DFT results

formula & space group & theory & result \\
\hline
CuGaGeP3 & C2 & r2SCAN+rVV10 & decomposition energy (negative if stable) 43 meV per atom; cohesive energy per atom 3.87 eV/atom; electronic DOS g(EF) 0.13 per eV per atom \\
Cr2Ge & Cmcm & DFT (r2SCAN) & E_form 0.03 eV/atom \\
ZnTi2GeS6 & Pm & r2SCAN+rVV10 & E_form -1.11 eV/atom \\
Y3Rh2Sb3 & Cmcm & DFT (r2SCAN) & mass density 7.61 g/cm^3; decomposition energy (negative if stable) 105 meV per atom; cohesive energy per atom 4.94 eV/atom; electronic DOS g(EF) 0.42 per eV per atom \\